DFT results

## ZrSnPt2Se8 [P1], +1% biaxial strain in the (001) plane
r²SCAN+rVV10 results
total energy per atom referenced to zero strain: 1.215 meV atom⁻¹
average in-plane stress (tensile positive): 0.865 GPa

## L12 NbRu3 [Pm-3m], +2.4% uniaxial strain along [110], other dimensions held
DFT-PBEsol results
remark: doubtful
total energy per atom referenced to zero strain: 11.08 meV atom⁻¹

## Ca3SiO [Imma], +2% uniaxial strain along [100], other dimensions held
MACE-MPA-0+D3(BJ) (machine-learned potential) results
total energy per atom referenced to zero strain: 3.079 meV atom⁻¹
uniaxial stress (+ tensile, − compressive): 2.310 GPa

## Pb5SnSe6 [P-3m1], +3% biaxial strain in the (11-20) plane
GFN1-xTB (tight binding) results
total energy per atom referenced to zero strain: 23.36 meV atom⁻¹
average in-plane stress (tensile positive): 4.721 GPa

## B-tantalum pentoxide [C2/c], +1% biaxial strain in the (001) plane
DFT (r2SCAN) results
total energy per atom referenced to zero strain: 1.940 meV atom⁻¹
average in-plane stress (tensile positive): 2.851 GPa

## Mn4FePtNi4 [P4mm], +1.6% biaxial strain in the (001) plane
PET-OMat-S (machine-learned potential) results
remark: doubtful: it relaxed to a cell whose proportions differ from the given one's by over 8%
total energy per atom referenced to zero strain: 0.322 meV atom⁻¹
average in-plane stress (tensile positive): 0.323 GPa

## Co3CuNi4 [Cm], +3% biaxial strain in the (001) plane
EAM (force field) results
total energy per atom referenced to zero strain: 18.32 meV atom⁻¹
average in-plane stress (tensile positive): 8.139 GPa

## tetragonal TiRh, +1.5% shear strain between [100] and [001]
MACE-MPA-0 (machine-learned potential) results
total energy per atom referenced to zero strain: 0.501 meV atom⁻¹
shear stress τ: 0.717 GPa

## Sb3S3O2 [I4/mmm], -1.5% biaxial strain in the (001) plane
r²SCAN+D3(BJ) results
total energy per atom referenced to zero strain: 6.453 meV atom⁻¹
average in-plane stress (tensile positive): -3.685 GPa

## Zn4S2SeTe [Pm], -2.4% biaxial strain in the (001) plane, other dimensions held
PET-OMAD-S (machine-learned potential) results
total energy per atom referenced to zero strain: 12.59 meV atom⁻¹
average in-plane stress (tensile positive): -4.000 GPa

## CaSn4Se5 [R-3m], +3.6% shear strain between [0001] and [11-20]
DFT-PBEsol results
total energy per atom referenced to zero strain: 5.178 meV atom⁻¹
shear stress τ: 1.742 GPa

## InGaWO6 [P-31c], -1% uniaxial strain along [0001]
DFT-PBEsol results
total energy per atom referenced to zero strain: 0.615 meV atom⁻¹
uniaxial stress (+ tensile, − compressive): -1.479 GPa

## gamma-GaSe [R3m], +2.4% uniaxial strain along [1-100]
PET-OMat-S+D3(BJ) (machine-learned potential) results
total energy per atom referenced to zero strain: 3.515 meV atom⁻¹
uniaxial stress (+ tensile, − compressive): 1.904 GPa

## Ni3Fe [Pmmn], -3% biaxial strain in the (001) plane
SevenNet-0 (machine-learned potential) results
total energy per atom referenced to zero strain: 16.77 meV atom⁻¹
average in-plane stress (tensile positive): -8.579 GPa

## CdZnS2 [P-4m2], -0.8% biaxial strain in the (110) plane
DFT-PBEsol results
total energy per atom referenced to zero strain: 0.714 meV atom⁻¹
average in-plane stress (tensile positive): -0.561 GPa

## anatase TiO2 [I41/amd], +1.5% shear strain between [001] and [110]
DFT (r2SCAN) results
total energy per atom referenced to zero strain: 0.419 meV atom⁻¹
shear stress τ: 0.785 GPa